DFT results

Pd3Se(1 0 0) surface in Cmcm, no. 63, d_slab = 11.5 Å | HISS | workfunction: 4.38 eV
Pt2Au, slab model of the (0001) surface, approximately 14 Å thick, {111} in cubic notation, with nickel replacing the outermost platinum | r2SCAN+SOC | workfunction: 4.44 eV
Cu4MnSe4(0 0 1) surface in I-42m, no. 121, d_slab = 11.1 Å | GGA-PBEsol | workfunction: 4.35 eV
Sc2PdAg(1 1 0) surface in P4/mmm, no. 123, d_slab = 7.0 Å | LDA | workfunction: 3.71 eV
TaNbMo2 in P4/mmm, (110) surface, 6.8 Å film | r²SCAN | workfunction: 4.66 eV
Nb2Pt(1 0 1) surface in I4/mcm, no. 140, d_slab = 10.0 Å | HISS | workfunction: 4.38 eV
TaRh4Al5 in P4/mmm, (110) surface, 8.3 Å film | r²SCAN | workfunction: 4.67 eV
Ti5WGe2Si2 in Cmmm, (010) surface, 6.5 Å film | r2SCAN+SOC | workfunction: 3.89 eV
MnIr3 in Pm-3m, (111) surface, 6.5 Å film | HSE | workfunction: 5.04 eV
Ta4GaAlC2 in P-6m2, (11-20) surface, 6.2 Å film | r²SCAN | workfunction: 3.78 eV
Ta2Pd(0 0 1) surface in P4/nmm, no. 129, d_slab = 9.3 Å | rVV10 | workfunction: 4.48 eV
La2RuZn4(1 0 0) surface in P4/nmm, no. 129, d_slab = 10.6 Å | r²SCAN | workfunction: 3.76 eV
MgHf2Ni4Al in P-3m1, (10-10) surface, 3.6 Å film | HSE | workfunction: 3.67 eV
Y3CoTe(1 1 0) surface in P21/m, no. 11, d_slab = 3.5 Å | r²SCAN | workfunction: 2.72 eV
D019 TiCo3 in P63/mmc, (0001) surface, 8.2 Å film | r²SCAN (remark: doubtful) | workfunction: 5.00 eV
face-centered cubic Au(10-10) surface, d_slab = 11.1 Å | TM | workfunction: 5.04 eV; vs measured: Au (Fm-3m): work function 5.1 eV (approximate)